- Hf1 S3 Se3 Zr2 (space group #8), under biaxial strain of -0.8% in the (001) plane: rev-vdW-DF2 volume per atom 23 Å^3/atom
- O8 Se3 Te1 (space group #6), uniaxially strained by +2% along [010]: rev-vdW-DF2 median optical transition energy 6.063 eV, strain energy 1.727 meV atom⁻¹, uniaxial stress σ (positive in tension) 2.121 GPa
- Co2 Pd1 Pt2 (space group #12): EAM (force field) modulus of rigidity (Hill average) 65.86 GPa, VRH-averaged elastic modulus E 181.1 GPa, νH 0.375, polycrystalline longitudinal sound velocity 4.625 km/s, transverse elastic wave velocity in the polycrystal 2.069 km/s, elastic Debye temperature θD 293.6 K
- Al3 Co2 Pt1 (space group #123): PBEsol volume per atom 12 Å^3/atom
- Ga2TeSe (space group P-3m1): LDA (remark: doubtful) me* 0.27 m0
- B2 In1 N3 (space group #176): vdW-DF2 (remark: doubtful: it relaxed to a cell whose proportions differ from the given one's by over 8%) calculated minimum direct band gap 2.458 eV
- Al3 O2 S1 Sc9 (space group #164): vdW-DF3-opt1 volume per atom 18 Å^3/atom
- Ti2N2BrI (space group Pmm2): PET-OMAD-S+D3(BJ) (machine-learned potential) modulus of rigidity (Hill average) 42.65 GPa, VRH-averaged elastic modulus E 103.7 GPa, νH 0.216
- CsIBr6 (space group P-1), started as P-1: SevenNet-0+D3(BJ) (machine-learned potential) volume per atom 38 Å^3/atom
- 2H-YCuO2 (space group #194): HSE06 me* 0.75 m0
- Cu1 Ga1 Hg2 Te4 (space group #121): TM (remark: doubtful: it includes the strain energy of another functional's geometry) formation enthalpy -0.1 eV per atom
- Al3 S1 Se3 (space group #166): SCAN (remark: doubtful: it includes the strain energy of another functional's geometry) formation enthalpy -0.9 eV per atom